Computed values

Calculations on adsorbed layer of Zn atoms on Ru(0001) (surface cell area 1.02 nm²) with optB88-vdW//rev-vdW-DF2 (remark: not checked against measurements; lies above a mixture of thinner and denser layers in rev-vdW-DF2) yield a mean adsorption energy (per adsorbate, negative for favorable adsorption) at a surface density of 3.9 nm⁻² of -1.64 eV, a mean adsorption energy (per adsorbate, negative for favorable adsorption) at a surface density of 5.9 nm⁻² of -1.65 eV, a mean adsorption energy (per adsorbate, negative for favorable adsorption) at a surface density of 7.9 nm⁻² of -1.69 eV, a mean adsorption energy (per adsorbate, negative for favorable adsorption) at a surface density of 9.8 nm⁻² of -1.70 eV, a mean adsorption energy (per adsorbate, negative for favorable adsorption) at a surface density of 11.8 nm⁻² of -1.74 eV and a mean adsorption energy (per adsorbate, negative for favorable adsorption) at a surface density of 13.8 nm⁻² of -1.77 eV.